NbFeIrAl (space group F-43m), (110) surface, 4.3 Å film / PBEsol+DMFT / maximum long-time d-shell magnetic moment in the paramagnetic phase 1.244 μB / max. d-shell μ_inst 2.154 μB / QP mass enhancement 2.038
Cd2Sn2As3Sb (space group P1) / r2SCAN meta-GGA / V/N 30.0 Å^3/atom
Zr4ZnGa (space group I422), Al substituting for Ga, 1 in 4 / OFR2 (remark: doubtful: it includes the strain energy of another functional's geometry) / ΔE_sub 0.43 eV
CaB2S4 (space group Cc), neutral B vacancy (3-fold site), 42-atom cell, from the pure elements / DFT-LDA (remark: doubtful: it includes the strain energy of another functional's geometry) / formation energy 2.31 eV